formula & symmetry & system & method & result \\
\hline
GdCu2Zn3 & #191 & - & r²SCAN & formation energy -0.3 eV/atom \\
K2Np3VO12 & C2/m & - & r²SCAN & nearest neighbours (V–O) 1.79 Å; nearest neighbours (Np–O) 1.91 Å; nearest neighbours (K–O) 3.20 Å \\
Ca3Pd3In & #63 & - & r²SCAN & formation energy -0.7 eV/atom \\
CaGe2S4 & #62 & - & r²SCAN & energy above hull 59 meV/atom; cohesive energy 4.01 eV/atom; density 3.06 g/cm³ \\
YBiRu2O7 & #74 & - & r²SCAN & gap slope with pressure -10.0 meV/GPa; computed gap slope with log volume 1.88 eV; computed least direct gap slope with log volume 1.11 eV; log moment slope with log volume 0.63; hydrostatic bulk modulus 188 GPa \\
Ta4NbW4 & #139 & - & r²SCAN & quadrupole coupling size (Nb) 2.43 MHz; highest NQR line (Nb) 0.405 MHz; field gradient Vzz (W) 2.03 ×10²¹ V/m²; field gradient's asymmetry (W) 0.67 \\
Ba2Ir3CuSb4 & #115 & 193Ir Mössbauer spectrum & r²SCAN & mean isomer shift against Ir metal -0.34 mm/s \\
Cu12AuGa3 & #123 & - & r²SCAN & formation energy -0.1 eV/atom \\